zinc-blende boron phosphide [F-43m], uniaxial [111] strain of +1%, laterally clamped
functional: PET-OMAD-S (machine-learned potential)
energy relative to the unstrained cell: 1.260 meV/atom
uniaxial stress, positive in tension: 3.540 GPa

InN2Sc [P-4m2], [001] axis strained uniaxially by -1.2%
functional: DFT-PBEsol
energy relative to the unstrained cell: 0.464 meV/atom
uniaxial stress, positive in tension: -0.756 GPa

gray tin (tin), (001) in-plane biaxial strain of -0.5%
functional: PET-OMAD-S (machine-learned potential)
energy relative to the unstrained cell: 0.337 meV/atom
mean in-plane stress, positive in tension: -0.301 GPa

AlGaN2 [P3m1], +3% (0001) biaxial strain, out-of-plane dimension fixed
functional: PET-OMAD-S (machine-learned potential)
energy relative to the unstrained cell: 27.69 meV/atom
mean in-plane stress, positive in tension: 12.61 GPa

FeAs2 [Pnnm], -3% uniaxial strain along [100]
functional: DFT-r2SCAN
energy relative to the unstrained cell: 12.59 meV/atom
uniaxial stress, positive in tension: -8.897 GPa

shandite-type Ni3Sn2S2 [R-3m], -0.75% biaxial strain in the (0001) plane
functional: PET-OMat-S (machine-learned potential)
energy relative to the unstrained cell: 0.686 meV/atom
mean in-plane stress, positive in tension: -0.899 GPa

MgO [Fm-3m], +2.25% shear strain between [001] and [110]
functional: PBE+D3(BJ)
energy relative to the unstrained cell: 2.272 meV/atom
shear stress: 3.402 GPa

ScAlN2 [P3m1], +1.6% biaxial strain in the (0001) plane
functional: SevenNet-l3i5 (machine-learned potential)
energy relative to the unstrained cell: 4.434 meV/atom
mean in-plane stress, positive in tension: 3.333 GPa

AsB2N [P-4m2], +2% (100) biaxial strain, out-of-plane dimension fixed
functional: PBE+D3(BJ)
energy relative to the unstrained cell: 11.89 meV/atom
mean in-plane stress, positive in tension: 9.880 GPa

cassiterite (stannic oxide), -4.5% (001) biaxial strain, out-of-plane dimension fixed
functional: r2SCAN+D3(BJ)
energy relative to the unstrained cell: 79.48 meV/atom
mean in-plane stress, positive in tension: -25.43 GPa

galena (PbS) [Fm-3m], +3.6% biaxial strain in the (001) plane, other dimensions held
functional: DFT-r2SCAN
energy relative to the unstrained cell: 28.99 meV/atom
mean in-plane stress, positive in tension: 4.420 GPa

rock-salt PbTe [Fm-3m], +1% biaxial strain in the (001) plane
functional: DFT-PBEsol
energy relative to the unstrained cell: 2.575 meV/atom
mean in-plane stress, positive in tension: 1.214 GPa